Calculated properties

gaseous ScF (name: scandium monofluoride) was studied in binary-encounter-Bethe (BEB) theory on Hartree-Fock orbitals with an ωB97M-V threshold (remark: not checked against measurements; its ionization threshold is unsure; Hartree-Fock's electronic state may differ from DFT's; spin-contaminated), where its electron-impact ionization rate coefficient (Maxwellian electrons, kT = 2 eV) equals 1.4e-15 m³/s, its electron-impact ionization rate coefficient (Maxwellian electrons, kT = 3 eV) equals 5.6e-15 m³/s, its electron-impact ionization rate coefficient (Maxwellian electrons, kT = 5 eV) equals 1.9e-14 m³/s and its electron-impact ionization rate coefficient (Maxwellian electrons, kT = 10 eV) equals 5.8e-14 m³/s.

Within binary-encounter-Bethe (BEB) theory on Hartree-Fock orbitals with an ωB97M-V threshold, gaseous Mn(allyl)2 (name: bis(allyl)manganese) (remark: not checked against measurements; Hartree-Fock's electronic state may differ from DFT's; a ground state's spin is unsure) is found to have an electron-impact ionization rate coefficient (Maxwellian electrons, kT = 2 eV) of 1.3e-15 m³/s, an electron-impact ionization rate coefficient (Maxwellian electrons, kT = 3 eV) of 6.6e-15 m³/s, an electron-impact ionization rate coefficient (Maxwellian electrons, kT = 5 eV) of 3.1e-14 m³/s and an electron-impact ionization rate coefficient (Maxwellian electrons, kT = 10 eV) of 1.3e-13 m³/s.

Within binary-encounter-Bethe (BEB) theory on Hartree-Fock orbitals with an ωB97M-V threshold, gaseous SiMe2Cl2 (name: dichlorodimethylsilane) (remark: not checked against measurements) is found to have an electron-impact ionization rate coefficient (Maxwellian electrons, kT = 2 eV) of 1.9e-16 m³/s, an electron-impact ionization rate coefficient (Maxwellian electrons, kT = 3 eV) of 2e-15 m³/s, an electron-impact ionization rate coefficient (Maxwellian electrons, kT = 5 eV) of 1.6e-14 m³/s and an electron-impact ionization rate coefficient (Maxwellian electrons, kT = 10 eV) of 9.4e-14 m³/s.

gaseous SnCl2(OH2) (name: aquadichlorotin) was studied in binary-encounter-Bethe (BEB) theory on Hartree-Fock orbitals with an ωB97M-V threshold (remark: not checked against measurements), where its electron-impact ionization rate coefficient (Maxwellian electrons, kT = 2 eV) equals 3.4e-16 m³/s, its electron-impact ionization rate coefficient (Maxwellian electrons, kT = 3 eV) equals 2.8e-15 m³/s, its electron-impact ionization rate coefficient (Maxwellian electrons, kT = 5 eV) equals 1.8e-14 m³/s and its electron-impact ionization rate coefficient (Maxwellian electrons, kT = 10 eV) equals 9.1e-14 m³/s.

Within binary-encounter-Bethe (BEB) theory on Hartree-Fock orbitals with an ωB97M-V threshold, gaseous MgI2 (name: magnesium diiodide) (remark: not checked against measurements) is found to have an electron-impact ionization rate coefficient (Maxwellian electrons, kT = 2 eV) of 8.2e-16 m³/s, an electron-impact ionization rate coefficient (Maxwellian electrons, kT = 3 eV) of 5.9e-15 m³/s, an electron-impact ionization rate coefficient (Maxwellian electrons, kT = 5 eV) of 3.2e-14 m³/s and an electron-impact ionization rate coefficient (Maxwellian electrons, kT = 10 eV) of 1.3e-13 m³/s.

gaseous SnH2(iPr) (name: dihydrido(isopropyl)tin) was studied in binary-encounter-Bethe (BEB) theory on Hartree-Fock orbitals with an ωB97M-V threshold (remark: not checked against measurements), where its electron-impact ionization rate coefficient (Maxwellian electrons, kT = 2 eV) equals 6.6e-16 m³/s, its electron-impact ionization rate coefficient (Maxwellian electrons, kT = 3 eV) equals 4.1e-15 m³/s, its electron-impact ionization rate coefficient (Maxwellian electrons, kT = 5 eV) equals 2.2e-14 m³/s and its electron-impact ionization rate coefficient (Maxwellian electrons, kT = 10 eV) equals 1e-13 m³/s.

Within binary-encounter-Bethe (BEB) theory on Hartree-Fock orbitals with an ωB97M-V threshold, gaseous Si(NsBu2) (name: (di-sec-butylamido)silicon) (remark: not checked against measurements) is found to have an electron-impact ionization rate coefficient (Maxwellian electrons, kT = 2 eV) of 2e-15 m³/s, an electron-impact ionization rate coefficient (Maxwellian electrons, kT = 3 eV) of 9.2e-15 m³/s, an electron-impact ionization rate coefficient (Maxwellian electrons, kT = 5 eV) of 4.3e-14 m³/s and an electron-impact ionization rate coefficient (Maxwellian electrons, kT = 10 eV) of 2e-13 m³/s.

gaseous P(SiH3)2 (name: bis(silyl)phosphorus) was studied in binary-encounter-Bethe (BEB) theory on Hartree-Fock orbitals with an ωB97M-V threshold (remark: not checked against measurements), where its electron-impact ionization rate coefficient (Maxwellian electrons, kT = 2 eV) equals 5.1e-16 m³/s, its electron-impact ionization rate coefficient (Maxwellian electrons, kT = 3 eV) equals 3.8e-15 m³/s, its electron-impact ionization rate coefficient (Maxwellian electrons, kT = 5 eV) equals 2.2e-14 m³/s and its electron-impact ionization rate coefficient (Maxwellian electrons, kT = 10 eV) equals 1e-13 m³/s.

Within binary-encounter-Bethe (BEB) theory on Hartree-Fock orbitals with an ωB97M-V threshold, gaseous SnClBr3 (name: tribromochlorotin) (remark: not checked against measurements) is found to have an electron-impact ionization rate coefficient (Maxwellian electrons, kT = 2 eV) of 3.2e-16 m³/s, an electron-impact ionization rate coefficient (Maxwellian electrons, kT = 3 eV) of 3.2e-15 m³/s, an electron-impact ionization rate coefficient (Maxwellian electrons, kT = 5 eV) of 2.4e-14 m³/s and an electron-impact ionization rate coefficient (Maxwellian electrons, kT = 10 eV) of 1.3e-13 m³/s.

gaseous Sb(OH)3 (name: trihydroxoantimony) was studied in binary-encounter-Bethe (BEB) theory on Hartree-Fock orbitals with an ωB97M-V threshold (remark: not checked against measurements), where its electron-impact ionization rate coefficient (Maxwellian electrons, kT = 2 eV) equals 1.2e-16 m³/s, its electron-impact ionization rate coefficient (Maxwellian electrons, kT = 3 eV) equals 1.2e-15 m³/s, its electron-impact ionization rate coefficient (Maxwellian electrons, kT = 5 eV) equals 8.7e-15 m³/s and its electron-impact ionization rate coefficient (Maxwellian electrons, kT = 10 eV) equals 5.1e-14 m³/s.

Within binary-encounter-Bethe (BEB) theory on Hartree-Fock orbitals with an ωB97M-V threshold, gaseous Al(OH) (name: hydroxoaluminium) (remark: not checked against measurements) is found to have an electron-impact ionization rate coefficient (Maxwellian electrons, kT = 2 eV) of 3.6e-16 m³/s, an electron-impact ionization rate coefficient (Maxwellian electrons, kT = 3 eV) of 2.3e-15 m³/s, an electron-impact ionization rate coefficient (Maxwellian electrons, kT = 5 eV) of 1.1e-14 m³/s and an electron-impact ionization rate coefficient (Maxwellian electrons, kT = 10 eV) of 4.6e-14 m³/s.

gaseous NiCp(allyl) (name: (allyl)(cyclopentadienyl)nickel) was studied in binary-encounter-Bethe (BEB) theory on Hartree-Fock orbitals with an ωB97M-V threshold (remark: not checked against measurements; its ionization threshold is unsure; Hartree-Fock's electronic state may differ from DFT's), where its electron-impact ionization rate coefficient (Maxwellian electrons, kT = 2 eV) equals 1.2e-15 m³/s, its electron-impact ionization rate coefficient (Maxwellian electrons, kT = 3 eV) equals 6.2e-15 m³/s, its electron-impact ionization rate coefficient (Maxwellian electrons, kT = 5 eV) equals 3.1e-14 m³/s and its electron-impact ionization rate coefficient (Maxwellian electrons, kT = 10 eV) equals 1.4e-13 m³/s.

gaseous HfF2(OH)2 (name: difluorodihydroxohafnium) was studied in binary-encounter-Bethe (BEB) theory on Hartree-Fock orbitals with an ωB97M-V threshold (remark: not checked against measurements; Hartree-Fock's electronic state may differ from DFT's), where its electron-impact ionization rate coefficient (Maxwellian electrons, kT = 2 eV) equals 4e-17 m³/s, its electron-impact ionization rate coefficient (Maxwellian electrons, kT = 3 eV) equals 5.5e-16 m³/s, its electron-impact ionization rate coefficient (Maxwellian electrons, kT = 5 eV) equals 5.5e-15 m³/s and its electron-impact ionization rate coefficient (Maxwellian electrons, kT = 10 eV) equals 4e-14 m³/s.

Within binary-encounter-Bethe (BEB) theory on Hartree-Fock orbitals with an ωB97M-V threshold, gaseous RhCp(NMe3) (name: (cyclopentadienyl)(trimethylamine)rhodium) (remark: not checked against measurements; Hartree-Fock's electronic state may differ from DFT's) is found to have an electron-impact ionization rate coefficient (Maxwellian electrons, kT = 2 eV) of 2.3e-15 m³/s, an electron-impact ionization rate coefficient (Maxwellian electrons, kT = 3 eV) of 1.1e-14 m³/s, an electron-impact ionization rate coefficient (Maxwellian electrons, kT = 5 eV) of 5e-14 m³/s and an electron-impact ionization rate coefficient (Maxwellian electrons, kT = 10 eV) of 2.1e-13 m³/s.

gaseous TiCl3(NHMe) (name: trichloro(methylamido)titanium) was studied in binary-encounter-Bethe (BEB) theory on Hartree-Fock orbitals with an ωB97M-V threshold (remark: not checked against measurements; Hartree-Fock's electronic state may differ from DFT's), where its electron-impact ionization rate coefficient (Maxwellian electrons, kT = 2 eV) equals 2.5e-16 m³/s, its electron-impact ionization rate coefficient (Maxwellian electrons, kT = 3 eV) equals 2.5e-15 m³/s, its electron-impact ionization rate coefficient (Maxwellian electrons, kT = 5 eV) equals 1.9e-14 m³/s and its electron-impact ionization rate coefficient (Maxwellian electrons, kT = 10 eV) equals 1.1e-13 m³/s.

Within binary-encounter-Bethe (BEB) theory on Hartree-Fock orbitals with an ωB97M-V threshold, gaseous Lu(OH)2 (name: dihydroxolutetium) (remark: not checked against measurements; Hartree-Fock's electronic state may differ from DFT's) is found to have an electron-impact ionization rate coefficient (Maxwellian electrons, kT = 2 eV) of 1.3e-15 m³/s, an electron-impact ionization rate coefficient (Maxwellian electrons, kT = 3 eV) of 5.1e-15 m³/s, an electron-impact ionization rate coefficient (Maxwellian electrons, kT = 5 eV) of 1.9e-14 m³/s and an electron-impact ionization rate coefficient (Maxwellian electrons, kT = 10 eV) of 6.8e-14 m³/s.